{"formula": "AuCuGaGeLa", "sg": "#44", "case": "1/1 superlattice", "xc": "PBEsol", "B0 [GPa]": 103}
{"formula": "CdRu4Y6Zn", "sg": "#123", "case": "2/2 superlattice", "xc": "PBEsol", "formation energy [eV/atom]": -0.33}